DFT results

hafnium zirconium tantalum germanide HfZrTa2Ge2 (space group I4mm, #107), uniaxially strained by -0.5% along [110]; r2SCAN; lowest ω_opt(Γ) (< 0 if imaginary) 101.1 cm⁻¹
Fe2Co intermetallic (space group P-3m1, #164), biaxial ε_∥ = +1.5%, (0001) plane; HSE06; V/N 12.1 Å³ per atom
sodium copper iodide Na4CuI5 (space group Immm, #71); mTASK; computed smallest direct gap 2.934 eV
Ba4SSe3 (space group R-3m), on the lattice of Pb4SSe3; r2SCAN50+SOC; computed E_gap 4.45 eV
NaPSe2 (space group R-3m, #166); RPA@r2SCAN; formation enthalpy -0.41 eV/atom
Mg3CdO4 (space group Cmmm); PBEsol; shear modulus (VRH average) 90.57 GPa; Young's modulus (Voigt–Reuss–Hill average) 226.8 GPa; polycrystalline Poisson's ratio ν (Hill average) 0.252; longitudinal wave velocity of the polycrystalline aggregate 7.410 km s⁻¹; shear sound speed (polycrystalline) 4.266 km s⁻¹
Ru2CoAl3 intermetallic (space group P4/mmm, #123); HSE06; formation enthalpy -0.71 eV/atom
Mg2Zn3S4Te (space group R3m), -0.75% biaxial strain in the (0001) plane; r2SCAN+rVV10+SOC; E(ε) − E(0) 0.963 meV atom⁻¹; mean in-plane normal stress in the tension-positive convention -0.936 GPa
RbLiHgSe2 (space group I-4m2); PET-OMAD-S (machine-learned potential); lowest ω_opt(Γ) (< 0 if imaginary) 49.04 cm⁻¹
PtS2O8 (space group C2/m, #12); rVV10; formation enthalpy -1.01 eV/atom
lutetium gallium aluminum phosphide LuGa4AlP6 (space group P3m1, #156); PBEsol (remark: without LO-TO splitting); highest phonon wavenumber at q = 0 (without LO–TO splitting) 446 cm⁻¹
inverse perovskite Ti3InN; r2SCAN; lattice constant a 4.181 angstrom; crystal density 6.190 g/cm³; mean distance to the closest neighbouring atom 2.264 angstrom; smallest first-neighbour distance of indium 2.956 angstrom; maximum distance from In to its first-shell neighbors 2.956 angstrom [experiment: a = 4.19 Å (perovskite), density = 6.15 g/cm³ (cubic, X-ray density)]